Simulation summary

- GeSe glass, reaction Ge-Se + H2 → Ge-H + H-Se of one molecule with one Ge-Se bond, single typical bond, r = 2.4 Å, nearest neighbors 2 Se + 2 Ge for the attacked Ge and 2 Ge for the leaving Se, θ(Ge–Se–Ge) = 96°: PBE0-D3(BJ) on r2SCAN+rVV10 geometries (remark: not checked against measurements; a learned potential made the glass) energy of the unreacted molecule adjacent to the bond vs. the isolated molecule and guest-free glass -0.02 eV
- amorphous GeSe2, reaction Se-Se + H2S → Se-SH + H-Se of one molecule with one Se-Se bond, at one 2.36 Å bond picked as typical, with the attacked Se bonded to 1 Ge and 1 Se, and the leaving Se to 1 Se and 1 Ge at an angle of 101° to the bond: PBE0-D3(BJ) on r2SCAN+rVV10 geometries (remark: not checked against measurements; a learned potential made the glass) energy of the unreacted molecule adjacent to the bond vs. the isolated molecule and guest-free glass -0.38 eV